Calculated properties

trigonal Li₂ZrF₆(101̄1), d_slab = 12.6 Å by DFT-r2SCAN -> IP 10.2 eV
tetragonal MgSnBi₂(110) in I4̄2d, d_slab = 9.5 Å by DFT-HSE06 -> IP 4.7 eV
tetragonal Ba₄SbTe₂Cl(100) in I4/mmm, d_slab = 13.7 Å by DFT-HSE06 -> IP 3.6 eV
triclinic KC₂N₅H₄O₆ in P1, ultrathin sheet, 2-layer by r2SCAN+D3(BJ) (remark: doubtful) -> IP 5.6 eV
ZnBi₂F₁₂, ultrathin sheet by DFT-HSE06 -> IP 12.2 eV
hexagonal YHBrI in P6₃mc, ultrathin sheet, 3-layer by optB88-vdW (remark: doubtful) -> IP 5.8 eV
trigonal CdZn₂S₂Te(112̄0) in P3m1, d_slab = 6.1 Å by SG4 -> IP 5.5 eV
CaPb2Br6 in C2/m, sheet, 2 layers by sX-LDA -> IP 7.6 eV
orthorhombic Pb₃Sn₂SeTe₄(100) in Imm2, d_slab = 4.5 Å by HISS -> IP 5.0 eV
trigonal BaV₂F₆(112̄0) in P3̄1m, d_slab = 8.3 Å by DFT-HSE06 (remark: not the ground state) -> IP 4.5 eV
Pd2GeO6 in C2/m, sheet, 2 layers by r2SCAN+D3(BJ) -> IP 8.2 eV
In2GaPSb2 in I-4m2, (100) surface, 6.6 Å film by r2SCAN+SOC -> IP 4.8 eV
Cd₂ZnSe₃, film with its surfaces parallel to the (110) planes, ~8 Å thick ({21-30} of the parent hexagonal lattice) by DFT-r2SCAN -> IP 6.1 eV
monoclinic BaCuBSe₃(100) in C2/m, d_slab = 5.1 Å by HSE12s+SOC -> IP 4.6 eV
PdN₂O₆, neutral vacancy on the O sublattice (site 1 of 3) in a sheet, 36-atom simulation cell by DFT (LDA) (remark: doubtful) -> IP 7.3 eV
rhombohedral ordered Cd₀.₆Zn₀.₄S₀.₄Te₀.₆(112̄0) in R3m, d_slab = 6.4 Å by GAM -> IP 5.4 eV